Computed values

Crystal  Space group  Method  Remark  Top optical phonon [cm-1]
Cu1 In4 Ni1  I422  PET-OMat-S (machine-learned potential)  without LO-TO splitting  177
Al1 Sc2 Zn1  P4/mmm  r2SCAN  without LO-TO splitting  281